{"compound": "Zr2TiS6", "space_group": "P-31m", "system": "P-31m order with 33% unlike pairs", "method": "HSE06", "calculated band gap [eV]": 1.25}
{"compound": "Ba2ZrNbO6", "space_group": "P4/mmm, No. 123", "method": "PBEsol", "energy of formation [eV/atom]": -3.20}
{"compound": "W3Se2Te4", "space_group": "P3m1", "system": "+0.8% uniaxial strain along [1-100]", "method": "LDA", "mean electron mass [m_e]": 0.45}
{"compound": "GaAlSe3", "space_group": "Cmc21, No. 36", "system": "-1% strain applied along the [001] axis", "method": "rev-vdW-DF2", "volume [Å³/atom]": 23.5}
{"compound": "In3Al3As4P2", "space_group": "Cm, No. 8", "method": "evGW@r2SCAN", "calculated band gap [eV]": 1.87}
{"compound": "Ni2AuAgSn4", "space_group": "P2/m, No. 10", "method": "LDA", "density of states within about 0.2 eV of the Fermi level [states/eV per atom]": 0.422}
{"compound": "La2Au2CuPt3", "space_group": "Cm", "system": "+1.2% biaxial strain in the (001) plane", "method": "r2SCAN", "volume [Å³/atom]": 20.7}
{"compound": "BaCo3O4", "space_group": "Cmmm, No. 65", "method": "r2SCAN", "net moment [μB/atom]": 0.57}